First-principles data

[r2SCAN+rVV10] Mn2SSe2 in No. 166, sheet, 2 layers: magnetic moment = 1.6 μB/atom
[HISS] SrCuMnSe3 in P21/m, (010) surface, 5.9 Å film: magnetic moment = 0.7 μB/atom
[r2SCAN] Fe7V6 (10-11) in No. 166, 7.8 Å film (remark: doubtful): magnetic moment = 1.2 μB/atom
[r2SCAN] FeTi2 (100) in No. 139, 8.9 Å film (remark: doubtful): magnetic moment = 0.6 μB/atom
[optB88-vdW] Na2Ni2S4Ti (010) in No. 12, 5.2 Å film: magnetic moment = 0.3 μB/atom
[HSE06] Fe2Pt3 (100) in No. 43, 9.2 Å film: magnetic moment = 1.6 μB/atom
[r2SCAN+rVV10] PdCrO4 in I41md, (110) surface, 4.5 Å film: magnetic moment = 0.0 μB/atom
[r2SCAN] CoPdNi2 in R3m: magnetic moment = 0.9 μB/atom
[PBEsol+SOC] Au2Ge2Np in No. 69 (remark: not the ground state): magnetic moment = 0.7 μB/atom
[PBEsol] AuBaF6Fe in No. 5 (remark: doubtful: two programs disagree under PBEsol): magnetic moment = 0.6 μB/atom
[AM05] Fe5B2 in Cmmm, (100) surface, 7.2 Å film: magnetic moment = 1.6 μB/atom
[PBEsol] BiGdO2S in No. 8: magnetic moment = 1.4 μB/atom